DFT results

Task: estimate the DFT (r2SCAN) result for the strontium aluminum germanide SrAl2Ge2 in P-3m1 (relaxed using the r2SCAN functional) (remark: its Fermi surface is small, so slight doping could change this greatly; it has a gap, or nearly one, in some functional, so may be no metal).
Answer: vF (Fermi-surface average) 3.61 ×10⁵ m/s

Task: estimate the HSE06 on r²SCAN geometries result for substitutional P on the Si site at the C core of the basal 90° Shockley partial dislocation in SiC (silicon carbide) in P63mc (4H polytype, Burgers vector 1/3⟨1-100⟩, line along ⟨11-20⟩, glide plane (0001), core structure: glide set, with the double-period reconstruction, one defect per 12.3 Å of line) (remark: the same calculation in r2SCAN missed its lab check in Si).
Answer: defect–dislocation interaction energy, attraction counted as positive, Fermi energy 0.49 eV above the valence band edge 0.36 eV and defect–dislocation interaction energy, attraction counted as positive, Fermi energy 2.91 eV above the valence band edge 0.93 eV

Task: estimate the HSE06 ΔSCF on r²SCAN geometries result for the H–B complex (H_i–B_Si) in α-quartz silica in P3221 (charge 0, atom: B with 3 O at 1.37 to 1.38 Å, part of the defect) (remark: such values missed their lab check, which had only other elements).
Answer: B 1s binding energy minus that of boron substituting for silicon in charge state -1 1.61 eV

Q: What does LAK on r²SCAN geometries give for a Zn atom (bonded to 4 O; 3.08 Å from the defect) at an O vacancy (charge 0; the missing O was bonded to 1 In and 3 Zn; nearest metals Zn at 1.6 Å, Zn at 1.7 Å, In at 2.2 Å, Zn at 2.6 Å and Zn at 3.1 Å) in amorphous In-Zn oxide (In:Zn = 1:5) (remark: such values missed their lab check; a learned potential made the glass)?
A: The nuclear quadrupole coupling constant C_Q of ⁶⁷Zn is 19.5 MHz.

Q: What does hybrid DFT (HSE06) give for Ag in an interstitial position (Ag_i) in monoclinic hafnia in P21/c (spin magnetic moments of 0 and 1 μB in charge states +1 and 0, respectively) (remark: one charge is never the lowest (negative U))?
A: The (0/+) donor level above the valence band is 4.98 eV and the (0/+) donor level below the conduction band is 0.74 eV.

Q: What does CCSD(T)//ωB97X-D3(BJ) give for the gas-phase reaction NH3 + SiCl(OSiH3)3 → HCl + Si(NH2)(OSiH3)3 (second reactant: a molecular model of a chloride; surface modeled: silica) (remark: not checked against measurements)?
A: The activation enthalpy ΔH‡ at 298 K for the singlet pathway from isolated reactants is 40.4 kJ/mol.

Task: estimate the rev-vdW-DF2//r²SCAN+rVV10 result for B2H6 adsorbed on bare α-Al2O3(0001) (coverage 0.73 per nm², intact) (remark: not checked against measurements).
Answer: adsorption energy (negative if bound) -0.60 eV

Task: estimate the DFT (r2SCAN) result for an extra Ru atom in silicon-rich hydrogenated amorphous silicon nitride (SiN:H) with 13% H (charge -1, mean over cells' lowest sites) (remark: the glass is a bond-switching model).
Answer: total magnetization 1 Bohr magnetons

Task: estimate the RPBE result for S on the Al site at the coincidence interface between NiAl(110) and O-terminated α-quartz SiO2(0001) (solute coverage 1 atom per 1.74 nm², 15:8 coincidence cell, 30° rotation, SiO2 strained 2.9% and 0.8%) (remark: the same calculation in r2SCAN missed its lab check; an idealized interface, with no sites tried inside the SiO2; the partner has distorted; a lower, rearranged form isn't counted; the conductor would break within itself first; the fracture surfaces are metastable; the bare oxygen-rich face may have a lower form).
Answer: free-surface minus interface segregation energy per solute atom (Rice-Wang, negative = embrittling), with the solute on the NiAl fracture surface -2.11 eV

Task: estimate the r²SCAN with HSE06 band edges + a polaron self-interaction correction result for Al-site La (La_Al) in zinc blende aluminum arsenide in F-43m (remark: less sure for a partly filled d or f shell; may be too deep).
Answer: (0/+) donor level above the valence band 0.38 eV and (0/+) donor level below the conduction band 1.71 eV

Q: What does r²SCAN on HSE06 geometries give for the O–Al complex (O_i–Al_Si) in β-silicon nitride in P63/m (charge +1, spin 1, about C1 symmetry, nucleus: Si with 4 N at 1.71 to 1.77 Å, 1.77 Å from the atom with the most spin)?
A: The site spin magnetisation (Voronoi-cell integration) is -0.002 electrons.

Task: estimate the r²SCAN+rVV10 result for a Cl atom (in Cl2Hf; bonded to Hf) of the adsorbed product of the step HfCl3* → HfCl2* + Cl* (earlier: HfCl4 dissociates at its bond to Cl) on bare anatase TiO2(101) (coverage 0.86 per nm²) (remark: the product may have lower forms).
Answer: Cl–Hf bond length 2.34 Å and height along the surface normal, measured from the adsorbate-free slab's topmost heavy atom 2.7 Å